First-principles data

| Crystal | Space group | Case | Method | Remark | Result |
|---|---|---|---|---|---|
| short-circuited Mo(110)/Pca2_1-Hf0.5Zr0.5O2(001)/Mo(110) heterostructure | - | 8 cation planes thick, ordered alloy, bcc Mo strained to the oxide's in-plane lattice, abrupt single-domain model, P relative to fluorite (cubic), top Mo electrode with its interface plane replaced by Al, P away from the top interface | r2SCAN+rVV10 | not checked against measurements; an electrode reconstructed | out-of-plane zero-field polarization of the structure in the film's middle (counted from cubic fluorite) 56.1 μC/cm²; electric displacement field in the film's middle 56.6 μC/cm²; out-of-plane strain in the film's middle (relative to the bulk at the same in-plane lattice) -0.1 % |
| BF3 on the unhydroxylated, clean rutile SnO2(110) slab | - | associative (non-dissociative) adsorption at 0.78 nm⁻² | r2SCAN+rVV10 | at best metastable, as a reacted form is lower in r2SCAN+rVV10 | shortest bond from adsorbate F to surface Sn 2.20 Å; shortest bond from adsorbate B to surface O 1.53 Å; largest change in B-F bond length on adsorption 0.141 Å |
| bixbyite indium oxide | - | nearest-neighbor W_In–N_O pair, charge +2, C1 symmetry, local vibrational mode: the 5th highest of 6, in a phonon gap | DFT (r2SCAN) | its lab check passed, but had no case like this | harmonic wavenumber 276 cm-1; harmonic wavenumber (¹⁵N in place of ¹⁴N at the defect's N) 274 cm-1 |
| (001) facet of SnF4 | - | reaction Sn* + 4 F* + 2 H(Me2amd)(g) → Sn vacancy + SnF2(Me2amd)2(g) + 2 HF(g) (Me2amd = N,N'-dimethylacetamidinate) at a top Sn atom (originally bonded to 6 F), cell area 1.65 nm² | HSE06-D3(BJ)//r2SCAN+rVV10 | r2SCAN+rVV10 missed its lab check on which materials etch | overall reaction energy per atom removed 3.21 eV |
| 4H-silicon carbide | #186 | nearest-neighbor V_C–N_C pair, hexagonal and quasi-cubic C sites, net spin 0 μB at charge +1 and 1 μB at charge 0, metastable configuration at charge +1 | HISS | such values missed their lab check | vertical emission energy if radiative (electron capture at charge +1) 1.06 eV; vertical photoionization energy (electron release from charge 0) 2.32 eV; vertical emission energy if radiative (hole capture at charge 0) 1.36 eV; vertical photoionization energy (hole release from charge +1) 2.62 eV |
| amorphous Ga-Zn oxide (Ga:Zn = 2:1) | - | O atom (bonded to 2 Ga and 1 Zn at 1.83 to 1.95 Å) (the lower in coupling of 2 such), defect-free, quenched sample 5 | LAK on r2SCAN geometries | such values missed their lab check; a learned potential made the glass | quadrupole coupling C_Q of ¹⁷O -4.11 MHz |
| F/a-HfO2 at 6.7 F atoms nm⁻² | - | F atom (bonded to B) of intact adsorbed BF3, coverage 0.84 × 10¹⁴ cm⁻² | PBEsol ΔSCF on r2SCAN+rVV10 geometries | its lab check passed, but had no case like this; one small patch, and a learned potential made the glass; the surface is metastable, as it has a lower form | core-level F 1s binding energy (from the vacuum level of the adsorbate-free surface, calibrated to one measured line) 691.77 eV |
| hexagonal boron nitride | - | nearest-neighbor C_N–Be_B pair, at the measured lattice, charge 0, spin 1, about C2v symmetry, nucleus: B with 3 N at 1.41 to 1.47 Å, 3.05 Å from the atom with the most spin, mean of 2 alike | r2SCAN on HSE06 geometries | the ground state is unsure | quadrupole coupling eQVzz/h of ¹¹B 3.80 MHz; net spin on the atom (in its Voronoi cell) 0.004 electrons |
| inward diffusion of Cl at the Al-terminated γ-TiAl(110) surface | - | indices of the four-atom cell, 1.5 Cl atoms/nm², from its most stable site on the surface to that up to 2.15 Å deep | RPBE + harmonic transition-state theory on rescaled rev-vdW-DF2 geometries and vibrations | not checked against measurements; the saddle leads to a state with a displaced host atom | log10 of the rate constant in s⁻¹ (200 °C) -34.0; log10 of the rate constant in s⁻¹ (300 °C) -26.0; log10 of the rate constant in s⁻¹ (400 °C) -20.4 |
| anatase (titanium dioxide) | - | Al_Ti, net magnetization 2 μB (q = +1), 1 μB (q = 0) | HSE06 + one-dimensional multiphonon theory | the same atoms are lower as another defect; the host also self-traps holes; from an extrapolated curve; such values missed their lab check badly, and real capture can be far faster | direct multiphonon capture cross-section at 300 K (hole capture at charge 0) 4.3e-15 cm²; direct multiphonon capture cross-section at 150 K (hole capture at charge 0) 4.8e-15 cm²; direct multiphonon capture cross-section at 450 K (hole capture at charge 0) 4.1e-15 cm²; direct multiphonon capture coefficient at 300 K (hole capture at charge 0) 4.1e-08 cm³/s; activation energy of the capture cross-section near 300 K (hole capture at charge 0) 0.00 eV |
| amorphous indium gallium oxide with an atomic In:Ga ratio of 2:1 | - | In atom (bonded to 6 O; 2.37 Å from the defect) at interstitial H (charge -1; as a hydroxyl; nearest metals In at 2.4 Å, In at 2.5 Å, In at 2.5 Å, In at 2.6 Å and Ga at 3.0 Å) | DFT (r2SCAN) | such values missed their lab check, which had only other elements; a learned potential made the glass; metals trap two of the electrons, and in HSE06 such forms are almost never as stable as charge +1; includes a lasting rearrangement of the glass | quadrupole coupling C_Q of ¹¹⁵In -193 MHz; field-gradient asymmetry η 0.75 |
| the reactant complex of the gas-phase ligand exchange MoO2(C2H5)Cl + Zn(C2H5)2 → MoO2(C2H5)2 + Zn(C2H5)Cl | - | singlet | PW6B95-D3(BJ)//ωB97X-D3(BJ) | not checked against measurements | enthalpy at 298 K relative to the separated reactants -28.6 kJ/mol |